Simulation summary

pristine W(110), reaction C8H18O3P* → C8H18O2P* + O* at a full inhibitor layer of octylphosphonic acid (bound by OctPO3H2 → PC8H18O3* + ½ H2; 5.4 per nm²), A = 1.48 nm² per cell by r2SCAN+rVV10 (remark: an unconfirmed saddle; the saddle covers only part of the step) → Bader atomic charge of the W atom taking part in the reaction, at the transition state 0.40 e, Bader atomic charge of the P atom taking part in the reaction, at the transition state 2.63 e, Bader atomic charge of the O atom taking part in the reaction, at the transition state -1.39 e